Calculated properties

Crystal & Symmetry & System & Method & Remark & Surface energy [J/m²] & experiment \\
\hline
MnGe(001) slab & P2$_{1}$3 & 9.5 Å thin film & PET-OMat-S (machine-learned potential) & - & 1.3 & - \\
Sn$_{3}$CGe$_{2}$(11-20) slab & P3m1 & 8.3 Å thin film & PBE & - & 0.5 & - \\
LaAlO3 & I4/mcm & (100) surface, 8.1 Å film & LDA & - & 1.7 & - \\
Ga$_{2}$NP(11-20) slab & P3m1 & 7.1 Å thin film & PBEsol & doubtful: it includes the strain energy of another functional's geometry & 0.5 & - \\
Ga$_{2}$AlSb$_{3}$(100) slab & Imm2 & 4.4 Å thin film & LDA & doubtful: it includes the strain energy of another functional's geometry & 0.6 & - \\
Zr$_{4}$CN$_{3}$(010) slab & C2/m & 8.1 Å thin film & r2SCAN & doubtful: it includes the strain energy of another functional's geometry & 3.0 & - \\
zinc-blende AlAs & F-43m & (110) surface, 22.3 Å film & PBE & - & 0.7 & - \\
CdZn & P-6m2 & (11-20) surface, 10.2 Å film & revPBE & - & 0.5 & - \\
Sc$_{2}$Ni$_{2}$Sn(100) slab & P4/mbm & 7.0 Å thin film & LDA & - & 2.0 & - \\
IrNiGe$_{2}$(010) slab & P2$_{1}$/m & 5.4 Å thin film & PW91 & - & 1.6 & - \\
ZrB12 & Fm-3m & (001) surface, 7.4 Å film & PBEsol & - & 4.0 & - \\
Ti$_{2}$CN(010) slab & Pmmn & 8.5 Å thin film & SevenNet-0 (machine-learned potential) & - & 1.6 & - \\
Rb$_{2}$S$_{3}$(100) slab & Cmc2$_{1}$ & 7.6 Å thin film & PBE & - & 0.2 & - \\
BaTa$_{2}$O$_{6}$(100) slab & Pbam & 12.2 Å thin film & PBE & - & 0.8 & - \\
Pt2GeSi & P21/m & (010) surface, 3.6 Å film & r2SCAN & doubtful: it includes the strain energy of another functional's geometry & 1.0 & - \\
Pt$_{2}$Al$_{3}$(0001) slab & P-3m1 & 10.5 Å thin film & PBE & - & 1.4 & - \\
RuPt(11-20) slab & P-6m2 & 6.9 Å thin film & PET-OMat-S (machine-learned potential) & - & 2.3 & - \\
In$_{2}$GaAs$_{3}$(100) slab & I-4m2 & 4.2 Å thin film & PBEsol & - & 0.5 & - \\
ScPdZn(100) slab & Cmcm & 6.4 Å thin film & r2SCAN & - & 1.6 & - \\
GaAlNP & R3m & (11-20) surface, 8.6 Å film & PET-MAD-S 1.6 (machine-learned potential) & - & 0.5 & - \\
TiNiSi$_{2}$(100) slab & Pmn2$_{1}$ & 5.7 Å thin film & r2SCAN & doubtful: it includes the strain energy of another functional's geometry & 1.6 & - \\
In & I4/mmm & (001) surface, 9.0 Å film & PBEsol & - & 0.5 & In (I4/mmm): mean surface energy 0.63 J/m² (generally measured just below the melting point) \\
delafossite CuInO$_{2}$(10-10) slab & R-3m & 5.7 Å thin film & PET-OMat-S+D3(BJ) (machine-learned potential) & - & 1.5 & - \\
ErTlSeTe & R3m & (11-20) surface, 4.3 Å film & MACE-MPA-0 (machine-learned potential) & - & 0.3 & - \\